LAK run on CaCdO2 in P4/mmm, #123 (remark: doubtful: it includes the strain energy of another functional's geometry) finished: formation energy referenced to the Fm-3m phases of CdO and CaO = -15.48 meV per atom